Simulation summary

When NbSiS2Br6 (space group P-1, no. 2) is calculated with r2SCAN+D4, the ΔH_f is -0.95 eV/atom.